{"formula": "CaCuPtGe2", "sg": "I-4m2, no. 119", "case": "(100) slab, 4.2 Å slab", "xc": "HSE12+SOC", "remark": "doubtful: it includes the strain energy of another functional's geometry", "specific surface energy [J m⁻²]": 0.9}
{"formula": "cementite-type Cr3C", "case": "(010) slab, 16.5 Å slab", "xc": "HSE12s", "remark": "doubtful: it includes the strain energy of another functional's geometry", "specific surface energy [J m⁻²]": 3.7}
{"formula": "SrCrMn2F8", "sg": "Cmmm, no. 65", "case": "(010) slab, 11.1 Å slab", "xc": "PBEsol", "remark": "not the ground state", "specific surface energy [J m⁻²]": 0.3}
{"formula": "Mg2LaZn2Sn2", "sg": "R-3m", "case": "(11-20) surface, 11.7 Å film", "xc": "PBEsol", "specific surface energy [J m⁻²]": 0.7}
{"formula": "Ni5As", "sg": "C2/m, no. 12", "case": "(110) slab, 12.2 Å slab", "xc": "PET-OMat-S (machine-learned potential)", "specific surface energy [J m⁻²]": 1.6}
{"formula": "BaH4O2Br2", "sg": "C2/c, no. 15", "case": "(001) slab, 15.2 Å slab", "xc": "r2SCAN+D3(BJ)-ATM", "specific surface energy [J m⁻²]": 0.3}
{"formula": "WCo8", "sg": "I4/mmm, no. 139", "case": "(001) slab, 7.0 Å slab", "xc": "MACE-MPA-0 (machine-learned potential)", "specific surface energy [J m⁻²]": 2.7}
{"formula": "GaAlP2", "sg": "P2_1/m, no. 11", "case": "(001) slab, 19.3 Å slab", "xc": "r2SCAN+D4", "specific surface energy [J m⁻²]": 0.6}
{"formula": "PbCdZn2Se4", "sg": "I-4, no. 82", "case": "(100) slab, 12.2 Å slab", "xc": "HSE06", "remark": "doubtful: the cells may differ in a second way, such as a distortion that only some of them made, so their differences needn't come from the stated change", "specific surface energy [J m⁻²]": 0.5}
{"formula": "ScPdP", "sg": "Pnma, no. 62", "case": "(001) slab, 11.2 Å slab", "xc": "HISS", "remark": "doubtful: it includes the strain energy of another functional's geometry", "specific surface energy [J m⁻²]": 1.9}
{"formula": "Pd2Sn4Sb", "sg": "R-3m, no. 166", "case": "(0001) slab, 9.5 Å slab", "xc": "r2SCAN+SOC", "remark": "doubtful: it includes the strain energy of another functional's geometry", "specific surface energy [J m⁻²]": 0.6}
{"formula": "Pt2Au2Cu3", "sg": "P-1, no. 2", "case": "(100) slab, 8.1 Å slab", "xc": "HSE06", "remark": "doubtful: it includes the strain energy of another functional's geometry", "specific surface energy [J m⁻²]": 1.5}
{"formula": "Co2Ni7", "sg": "P-31m", "case": "(11-20) surface, 6.4 Å film", "xc": "PBEsol", "specific surface energy [J m⁻²]": 2.7}
{"formula": "Nb4AgSnC2", "sg": "P-6m2, no. 187", "case": "(11-20) slab, 6.3 Å slab", "xc": "PBEsol", "specific surface energy [J m⁻²]": 2.3}
{"formula": "TaRh", "sg": "P2/m, no. 10", "case": "(001) slab, 4.5 Å slab", "xc": "r2SCAN", "specific surface energy [J m⁻²]": 2.2}
{"formula": "Cu4Al", "sg": "P2_1/m, no. 11", "case": "(100) slab, 8.4 Å slab", "xc": "r2SCAN", "specific surface energy [J m⁻²]": 1.7}
{"formula": "SrAg2Te2", "sg": "P-3m1, no. 164", "case": "(10-11) slab, 10.6 Å slab", "xc": "PBEsol", "specific surface energy [J m⁻²]": 0.2}
{"formula": "layered LiMoO2", "sg": "R-3m, no. 166", "case": "(10-10) slab, 4.8 Å slab", "xc": "PBEsol", "specific surface energy [J m⁻²]": 1.6}
{"formula": "CrB-type YGe", "sg": "Cmcm, no. 63", "case": "(110) slab, 3.9 Å slab", "xc": "r2SCAN+D3(BJ)", "specific surface energy [J m⁻²]": 1.8}
{"formula": "TiTa2Nb2", "sg": "C2/m, no. 12", "case": "(100) slab, 6.7 Å slab", "xc": "HSE06", "remark": "doubtful: it includes the strain energy of another functional's geometry", "specific surface energy [J m⁻²]": 2.9}
{"formula": "Ca5Mg4Y", "sg": "P4/mmm", "case": "(101) surface, 11.4 Å film", "xc": "HSE06", "remark": "doubtful: it includes the strain energy of another functional's geometry", "specific surface energy [J m⁻²]": 0.7}
{"formula": "BaSr4Ca8", "sg": "C2/m, no. 12", "case": "(100) slab, 12.6 Å slab", "xc": "HSE06", "remark": "doubtful: it includes the strain energy of another functional's geometry", "specific surface energy [J m⁻²]": 0.5}
{"formula": "CuBi3O6", "sg": "P2/m, no. 10", "case": "(110) slab, 6.3 Å slab", "xc": "r2SCAN", "specific surface energy [J m⁻²]": 0.3}
{"formula": "MgZn2Te3", "sg": "Cmc21", "case": "(010) surface, 11.4 Å film", "xc": "PET-OMat-S (machine-learned potential)", "specific surface energy [J m⁻²]": 0.3}